{"formula": "cobalt diphosphide", "sg": "P21/c, #14", "case": "(100)-oriented surface, top layer P, then Co, from the bulk band edges", "xc": "hybrid DFT (HSE06)", "E_vac − E_CBM [eV]": 5.10}
{"formula": "Ag2GaAlS4", "sg": "I-4, #82", "case": "(110)-oriented surface, top layer S, then AgGa, from the bulk band edges", "xc": "DFT (r2SCAN)", "E_vac − E_CBM [eV]": 4.19}
{"formula": "C2H6K3O8P", "sg": "P-1, #2", "case": "(1-10)-oriented surface, top layer H (out of HO), then a half-occupied layer of H2O2, O (out of HO), H (out of HO), K, a half-occupied layer of H2O2, KH, O (out of HO) and O, from the bulk band edges", "xc": "r2SCAN+rVV10", "E_vac − E_CBM [eV]": 0.15}
{"formula": "AgPtAsS2", "sg": "Cmc21, #36", "case": "(010)-oriented surface, top layer Ag, then S, from the bulk band edges", "xc": "DFT (r2SCAN)", "E_vac − E_CBM [eV]": 4.24}
{"formula": "Ni5O8", "sg": "C2/m, #12", "case": "(110)-oriented surface, top layer O, then Ni, from the bulk band edges", "xc": "r2SCAN+U", "E_vac − E_CBM [eV]": 4.12}
{"formula": "RuGa3", "sg": "P42/mnm, #136", "case": "(100)-oriented surface, top layer a half-occupied layer of Ga, then RuGa2, from the bulk band edges", "xc": "hybrid DFT (HSE06)", "E_vac − E_CBM [eV]": 4.04}
{"formula": "Gd2Cu(SO4)2(TeO3)2", "sg": "P-1, #2", "case": "(011)-oriented surface, top layer a half-occupied layer of O, then O, a half-occupied layer of S, O, a half-occupied layer of O and Gd, from the bulk band edges", "xc": "hybrid DFT (HSE06)", "E_vac − E_CBM [eV]": 5.78}
{"formula": "Mg2SeS", "sg": "R-3m, #166", "case": "(10-14)-oriented surface, top layer Mg2SeS, then Mg2SeS, from the bulk band edges", "xc": "hybrid DFT (HSE06)", "E_vac − E_CBM [eV]": 2.64}
{"formula": "2-manganese tetraphosphide", "sg": "P-1, #2", "case": "(100)-oriented surface, top layer P, then P and P, from the bulk band edges", "xc": "hybrid DFT (HSE06)", "E_vac − E_CBM [eV]": 4.18}
{"formula": "AgBiFe2O6(O2)", "sg": "P1, #1", "case": "(111)-oriented surface, top layer O, then a half-occupied layer of O and FeO, from the bulk band edges", "xc": "hybrid DFT (HSE06)", "E_vac − E_CBM [eV]": 5.12}
{"formula": "Hg2GeSiP4", "sg": "I-4, #82", "case": "(110)-oriented surface, top layer P, then HgSi, from the bulk band edges", "xc": "DFT (r2SCAN)", "E_vac − E_CBM [eV]": 4.28}
{"formula": "Ca2SiO3(OH)2", "sg": "Pbca, #61", "case": "(001)-oriented surface, top layer Ca, then O, from the bulk band edges", "xc": "DFT (r2SCAN)", "E_vac − E_CBM [eV]": 0.66}
{"formula": "Na5VO5", "sg": "Pbcm, #57", "case": "(111)-oriented surface, top layer a half-occupied layer of Na4O2, then 2 Na, from the bulk band edges", "xc": "DFT (r2SCAN)", "E_vac − E_CBM [eV]": 0.94}
{"formula": "CuB2S4O16", "sg": "P-1, #2", "case": "(110)-oriented surface, top layer O, then O, SO (out of SO2), O (out of SO2), O, B, S and 2 O, from the bulk band edges", "xc": "hybrid DFT (HSE06)", "E_vac − E_CBM [eV]": 6.51}
{"formula": "CdS", "sg": "P63mc", "case": "(11-20) surface, ending in CdS over CdS, from the bulk band edges", "xc": "hybrid DFT (HSE06)", "E_vac − E_CBM [eV]": 4.52, "measured": "CdS (wurtzite, P63mc): electron affinity = 4.73 eV"}
{"formula": "MgCdTe2", "sg": "Pmc21, #26", "case": "(100)-oriented surface, top layer MgTe, then CdTe, from the bulk band edges", "xc": "r2SCAN+rVV10", "E_vac − E_CBM [eV]": 3.70}